With PBEsol, we obtain for fluorite-type SrCl2 (space group Fm-3m) (+3% biaxial strain in the (001) plane, other dimensions held) (remark: without LO-TO splitting) a highest-frequency Γ mode without LO–TO splitting of 176 1/cm.
Calculations on tetragonal WSiC2 (space group P-4m2) with MACE-MPA-0 (machine-learned potential) (remark: without LO-TO splitting) yield a highest-frequency Γ mode without LO–TO splitting of 698 1/cm.